Calculated properties

When neutral Ca on the Pd site (5-fold site) in AgPd$_3$Ca$_2$Sb$_4$ in No. 115 (30 atoms/cell) is calculated with HSE06, the density of states within about 0.4 eV of the Fermi energy is 0.335 states/eV per atom. When Ga substituting for Zn (site 2 of 3) in Sr2Zn4AlSn3 in C222 (1 in 12) is calculated with vdW-DF, the density of states within about 0.4 eV of the Fermi energy is 0.247 states/eV per atom. When Ti$_2$NaO$_4$ in No. 227 is calculated with BEEF-vdW, the density of states within about 0.4 eV of the Fermi energy is 0.366 states/eV per atom. When Rh$_4$CaP$_3$ in No. 123 is calculated with HSE06, the density of states within about 0.4 eV of the Fermi energy is 0.266 states/eV per atom. We ran r2SCAN-L on a neutral Al vacancy defect in Al$_3$NiPtCoZr$_3$ in No. 143 (27 atoms/cell) (remark: doubtful: the average over energy may be far from the value at the Fermi level itself, and can even change the other way) and found that its density of states within about 0.4 eV of the Fermi energy is 0.563 states/eV per atom. We ran SG4 on Cr replacing Ti in TiCuAg$_2$S$_4$ in No. 121 (1/4 substitution) and found that its density of states within about 0.4 eV of the Fermi energy is 0.473 states/eV per atom. We ran r²SCAN on Sc6Hf3TiN8 in Cm and found that its density of states within about 0.4 eV of the Fermi energy is 0.344 states/eV per atom and its alloy formation enthalpy from the R$\bar{3}$m parent compounds Sc$_3$Hf$_2$N$_4$ and Sc$_3$Ti$_2$N$_4$ is 3.724 meV atom⁻¹. We ran r²SCAN on Fe replacing Ge in A15 Cr$_3$Ge (1/8 substitution) and found that its density of states within about 0.4 eV of the Fermi energy is 0.728 states/eV per atom, its spin polarisation of the electronic states near the Fermi level is -1.45 %, its total spin moment per cell is 3.323 μB and its largest single-site spin moment (m$_{max}$) is 2.580 μB. We ran rMS-RPBEl on Sn replacing Al in Al$_3$PdHf$_2$ in No. 194 (1/18 substitution) and found that its density of states within about 0.4 eV of the Fermi energy is 0.762 states/eV per atom. We ran r²SCAN on a neutral Au-on-Al antisite in MgScAu4Al2 in R-3m (32-atom cell) and found that its density of states within about 0.4 eV of the Fermi energy is 0.371 states/eV per atom. When a neutral native In interstitial in InZnBa in No. 12 (24 atoms/cell) is calculated with r²SCAN, the density of states within about 0.4 eV of the Fermi energy is 0.504 states/eV per atom. When a neutral Sn vacancy (4-fold site) in Ag6Sn5 in C2/m (33-atom cell) is calculated with TM, the density of states within about 0.4 eV of the Fermi energy is 0.361 states/eV per atom. When As replacing Se (site 1 of 3) in BiAg$_3$Se$_4$ in No. 31 (1/16 substitution) is calculated with r2SCAN+SOC, the density of states within about 0.4 eV of the Fermi energy is 0.533 states/eV per atom. We ran SG4 on Co$_3$U in No. 166 and found that its density of states within about 0.4 eV of the Fermi energy is 1.588 states/eV per atom. We ran rVV10 on a neutral Hf vacancy (site 1 of 3) in Hf3Ti2Se9Te in P3m1 (45-atom cell) and found that its density of states within about 0.4 eV of the Fermi energy is 0.427 states/eV per atom. We ran HSE06 on a neutral Pd vacancy defect (next to 4 Ni and 8 Pd) in AgNiPd$_6$ in No. 123 (32 atoms/cell) and found that its density of states within about 0.4 eV of the Fermi energy is 0.453 states/eV per atom, its spin polarisation of the electronic states near the Fermi level is -49.80 %, its total spin moment per cell is 12.11 μB and its largest single-site spin moment (m$_{max}$) is 1.473 μB.